Calculated properties

compound, space group, case, method, result
W2MoGeSi5, Cm, +3% biaxial strain in the (001) plane, LDA, average DOS within approximately ±0.2 eV of the Fermi level 0.144 states/eV per atom
Co3SrO4, Pm-3m, -, r²SCAN+rVV10, maximum atom-resolved spin moment 2.627 μB
GaInBi2O6, P-6m2, -, r²SCAN, CBM effective mass 0.41 m₀
AlGa3PAs3, R3m, +1% biaxial strain parallel to (0001), PET-MAD-S 1.6+D3(BJ) (machine-learned potential), energy relative to the unstrained structure 2.105 meV atom⁻¹; average in-plane stress (σ_xx + σ_yy)/2 (tensile > 0) 1.541 GPa